Calculated properties

Calculations on the etch step (*Ge)(*Si)(*SiH)SiH + HCl(g) → (*Si)(*SiH)SiHCl + *GeH (HCl breaking the Si-Ge back bond; Ge in place of one of the site's Si neighbours) on Si(100)-(2×1) passivated with one H per dimer atom (two per dimer) (cell area 1.18 nm²) with r2SCAN+rVV10 yield a new Si–Cl bond length in the product of 2.08 Å and a new Ge–H bond length in the product of 1.53 Å.